1. Nb-Zn-Ga compound NbZn2Ga (P4/mmm): BEEF-vdW density of states N(E) averaged over approximately E_F ± 0.2 eV 0.226 states/eV per atom, mean magnitude of the group velocity on the Fermi surface 7.047 10⁵ m/s, G_VRH 77.53 GPa, Young's modulus (Voigt–Reuss–Hill average) 191.6 GPa, stiffness matrix element C11 213.9 GPa, stiffness matrix element C12 81.14 GPa
2. Y-Sc-Cd-Ag compound YScCdAg (P4mm): HISS+SOC density of states N(E) averaged over approximately E_F ± 0.2 eV 0.493 states/eV per atom, mean magnitude of the group velocity on the Fermi surface 5.369 10⁵ m/s